Calculated properties

With r²SCAN, we obtain for Ba2LaBiO6 (P21/c) a quadrupole coupling size (La) of 12.6 MHz, a highest NQR line (La) of 2.51 MHz, a field gradient Vzz (Bi) of 1.71 ×10²¹ V/m², a field gradient's asymmetry (Bi) of 0.92, a quadrupole coupling size (Bi) of 17.4 MHz and a highest NQR line (Bi) of 2.69 MHz.